First-principles data

* antipolar orthorhombic (Pbca) Hf0.5Zr0.5O2 with Y on 6.25% of the cation sites, Ge on 3.12% of the cation sites and compensating vacancies on 1.56% of the O sites, stress-free, one quasi-random Zr15Hf14Y2GeO63 cell: r2SCAN+rVV10 (remark: not checked against measurements) energy relative to the polar orthorhombic Pca2_1 phase -10.6 meV per formula unit
* antipolar Pbca phase of HfO2 with Ga and Ta substituted on 12.5% and 12.5% of the cation sites, respectively, zero external stress, random alloy modelled by one Hf24Ga4Ta4O64 SQS: LDA (remark: not checked against measurements) energy relative to the polar orthorhombic Pca2_1 phase 3.0 meV per formula unit